First-principles data

With PBE+U, we obtain for wolframite-type MnMoO4 (space group P2/c, #13) a lattice parameter a of 4.884 Å, a b-axis length of 5.884 Å, a cell parameter along the c axis of 5.003 Å and a crystallographic angle β of 90.52 degrees. Calculations on rutile SnO2 with PBEsol yield a lattice parameter a of 4.769 Å and a cell parameter along the c axis of 3.212 Å. In experiments on it, a = 4.737, c = 3.186 Å (tetragonal). With r2SCAN0, we obtain for HgIn2Te4 (space group I-42m) a lattice parameter a of 6.235 Å and a cell parameter along the c axis of 12.778 Å. Experiment gives it a = 6.186, c = 12.37 Å (defect stannite). Calculations on Ag2 I3 O11 V1 (space group Pbca, #61) with HSE06+D3 yield a lattice parameter a of 7.022 Å, a b-axis length of 34.744 Å and a cell parameter along the c axis of 7.783 Å. Calculations on B2 LaMg with vdW-DF2 yield a lattice parameter a of 4.028 Å. Experiment gives it a = 3.963 Å (CsCl type). With vdW-DF-cx, we obtain for γ'-MoC a lattice parameter a of 2.994 Å and a cell parameter along the c axis of 10.656 Å. In the lab, it shows a = 2.932, c = 10.97 Å (γ′, hexagonal, x-ray diffraction). Calculations on calcite CaCO3 (space group R-3c) with HSE06 yield a lattice parameter a of 5.003 Å and a cell parameter along the c axis of 17.159 Å. Experiment gives it a = 4.99, c = 17 Å (calcite). Calculations on D022 TaAl3 (space group I4/mmm, #139) with PBE0 yield a lattice parameter a of 3.833 Å and a cell parameter along the c axis of 8.526 Å. As measured, it has a = 3.851, c = 8.558 Å (D0_22).